First-principles data

When Tiᵢ in hexagonal Pd₂Si in P6̄2m is calculated with optB86b-vdW on r2SCAN geometries (remark: not checked against measurements), the solution energy of Ti relative to bulk Ti is 0.11 eV.
When one triplet O2 molecule in amorphous phase of GeS₂ (at one cell's lowest site, centred 3.1 Å from the nearest atom of the undisturbed glass, closest contact O to S 3.09 Å) is calculated with r2SCAN+rVV10 (remark: not checked against measurements; a learned potential made the glass; the search can miss sites where the gas takes an electron or reacts), the binding energy of the dissolved species in the host (free gas as zero, negative if bound) is -0.18 eV and the solution-energy zero-point correction ΔE_ZPE is 0.02 eV.